Crystal; Space group; System; Method; Remark; Result; measured
Ge11Si; P3m1; neutral Cu interstitial, 36-atom cell; GGA-PBEsol; -; largest host-atom relaxation distance 0.062 Å; -
CaMg2Sb2; P-3m1; (10-11) surface, 14.2 Å film; HSE; -; E_vac − E_CBM 3.74 eV; -
S2W; -; Cl_S in a sheet, on 1 of 24 sublattice sites; GFN1-xTB (tight binding); -; "calculated widest band gap in the vicinity of the Fermi level 1.850 eV; calculated HOMO-LUMO energy gap ΔEHL 0.000 eV"; -
CGeSiTi(11-20); P3m1; film 3.6 angstroms in thickness; GGA-PBE; -; E_vac − E_CBM 3.21 eV; -
CoFeNbSi(110); F-43m; film 4.1 angstroms in thickness; GGA-PBEsol; -; surface energy 2.15 J m⁻²; -
C2SiSn; P3m1; In_Sn (site 2 of 3), on 1 of 9 sublattice sites; SevenNet-0 (machine-learned potential); -; substitution energy 0.81 eV; -
ThCr2Si2-type As2BaPd2(100); -; film 6.7 angstroms in thickness; GGA-PBE; doubtful: it includes the strain energy of another functional's geometry; surface energy 0.74 J m⁻²; -
SeSn5Te4(11-20); R-3m; film 6.6 angstroms in thickness; GGA-PBEsol; doubtful; E_vac − EF 4.35 eV; -
Mg2ZnO3; P2/m; Li substituting for Zn, 1 in 8; HSE; -; "calculated widest band gap in the vicinity of the Fermi level 4.511 eV; calculated HOMO-LUMO energy gap ΔEHL 0.000 eV; M_tot per cell 1 μB; largest atomic spin magnetic moment 0.150 μB"; -
R-Nb2O5(100); C2/m; film 19.3 angstroms in thickness; GGA-PBEsol; -; ionization potential 5.79 eV; Nb2O5 (phase not stated): ionisation energy 7.79 eV
MnP-type AsMo(001); Pnma; film 6.4 angstroms in thickness; PET-OMat-S (machine-learned potential); -; surface energy 1.61 J m⁻²; -
Bi4SSe5; -; free-standing 2D crystal; GGA-PBEsol; -; "calculated widest band gap in the vicinity of the Fermi level 0.876 eV; calculated HOMO-LUMO energy gap ΔEHL 0.876 eV"; -
GeSiTi(001); C2/c; film 10.8 angstroms in thickness; vdW-DF2; -; E_vac − EF 3.84 eV; -
CuInO4Sn; Imma; -; MACE-MPA-0 (machine-learned potential); -; "Voigt–Reuss–Hill shear modulus 26.97 GPa; E_Hill 74.79 GPa; Voigt-Reuss-Hill Poisson ratio ν_VRH 0.387; polycrystalline longitudinal sound velocity 4.762 km/s; transverse sound velocity vt of the polycrystalline aggregate 2.047 km/s; Debye characteristic temperature from elastic data 290.6 K"; -
Ti3Co2NiGe3; Amm2; -; GGA-PBE; -; calculated bandgap 0.00 eV; -
MoSeTe; P-3m1; free-standing 2D crystal, 1-layer-thick film; HSE06@PBE; -; calculated lowest direct bandgap 1.960 eV; -
SSeTe2W2; P3m1; V_W⁰ (next to 3 S and 3 Te), 24-atom cell, chemical potentials of the pure elements; r²SCAN; doubtful: it includes the strain energy of another functional's geometry; formation energy 3.21 eV; -
AsBiF2N2; C2/c; free-standing 2D crystal, 2-layer; PBE+D3(BJ); -; "mean distance to the closest neighbouring atom 1.832 Å; height difference Δz between the highest and lowest atoms 10.87 Å; avg. interlayer spacing 6.152 Å"; -
TaC; -; (110) film, about 10 Å thick, with Nb for the outermost Ta; GGA-PBE; -; density of electronic states g(E) within roughly 0.2 eV on either side of the Fermi level 0.365 states/eV per atom; -
SeTe7W4; Pm; -; DFT-LDA; doubtful: it includes the strain energy of another functional's geometry; E_form -0.10 eV/atom; -
AgIn3Ni; P3m1; -; GGA-PBE; -; frequency of the lowest Γ-point optical mode (negative values denote imaginary frequencies) 66.55 cm-1; -
C2HfTa; P4/mmm; -; r²SCAN; -; density of electronic states g(E) within roughly 0.4 eV on either side of the Fermi level 0.246 states/eV per atom; -
C3Si12Sn; I-4m2; -; GFN1-xTB (tight binding); -; V/N 18.0 A^3/atom; -
STeTi; -; V_Te⁰ in a sheet, in-plane strain εxx = εyy = +3%, 36 atoms per cell; HSE03; -; "M_tot per cell 2.004 μB; largest atomic spin magnetic moment 0.275 μB"; -
AlCuGa(110); F-43m; film 8.1 angstroms in thickness; PBE+D4; doubtful; density of electronic states g(E) within roughly 0.2 eV on either side of the Fermi level 0.466 states/eV per atom; -
MnAl12; Im-3; (001) surface, 11.1 Å film; r²SCAN; -; "mean distance to the closest neighbouring atom 2.604 Å; film thickness (nucleus to nucleus) 9.962 Å; closest atom–atom distance 2.528 Å"; -
YSc2In3N6; C2/m; -; r²SCAN; doubtful; harmonic mean of the directional hole effective masses 0.690 m_e; -
AgHfTi; I4mm; -; PET-OMat-S (machine-learned potential); -; "stiffness matrix element C44 63.17 GPa; Voigt-Reuss-Hill Poisson ratio ν_VRH 0.317; polycrystalline longitudinal sound velocity 4.110 km/s; transverse sound velocity vt of the polycrystalline aggregate 2.129 km/s; Debye characteristic temperature from elastic data 265.5 K"; -
InPt4Sb(010); C2/m; film 5.9 angstroms in thickness; GGA-PBEsol; -; "mean distance to the closest neighbouring atom 2.620 Å; film thickness (nucleus to nucleus) 4.522 Å; closest atom–atom distance 2.596 Å"; -
gamma-GeN4Si2; -; -; GGA-PBEsol; -; "highest Gamma-point phonon wavenumber of the calculated cell 927.1 cm-1; energy relative to the composition-weighted average of Si3N4 and Ge3N4 in their Fd-3m forms -55.11 meV per atom"; -
C2SiTi; P3m1; Al_Si (site 1 of 2), on 1 of 8 sublattice sites; GGA-PBE; doubtful: the moment doesn't fit the electron count, so bands are partly filled on this k-mesh; "M_tot per cell 0.678 μB; largest atomic spin magnetic moment 0.034 μB"; -
Ge2Bi2Se5; P-3m1; sheet, 2 layers; PBE0@PBE; -; calculated bandgap 1.36 eV; -